Computed values

compound  system  theory  remark  result
reaction Ru(tmm)(CO)3* → Ru(CH2C(CH)CH2)(CO)3* + H* on Al-terminated RuAl(100) precovered with 1.9 tmm per nm²  1.61 nm² cell, tmm: trimethylenemethane  rev-vdW-DF2  this method missed its lab check on clean surfaces' barriers  activation barrier from the adsorbed reactant 1.15 eV; energy of the transition state less that on the clean surface, both relative to the gas -0.10 eV
gas-phase dissociative electron attachment e⁻ + ZnPh2 → ZnPh + Ph⁻  -  B2GP-PLYP-D3(BJ)//ωB97X-D3(BJ)  not checked against measurements  thermochemical threshold energy at 0 K 2.54 eV
the reaction Ru(dmpd)2* → Ru(dmpd)* + dmpd* on Ru(0001)  dmpd: 2,4-dimethylpentadienyl  harmonic transition-state theory on RPBE//rev-vdW-DF2  the saddle is mainly another motion than the bond's breaking; further bonds break past the saddle; the reactant is unbound in this method, so this means little  log10 of the forward rate constant in s⁻¹ (200 °C) 2.3; log10 of the forward rate constant in s⁻¹ (300 °C) 4.2; log10 of the forward rate constant in s⁻¹ (400 °C) 5.6
cubic Laves phase Mo₂Zr  r2SCAN structure  LAK + Boltzmann transport with a constant relaxation time  the same calculation in r2SCAN missed its lab check on Hall coefficients for a constant mean free path  ordinary weak-field Hall coefficient at 295 K (negative if electron-like) 1.03 ×10⁻¹⁰ m³/C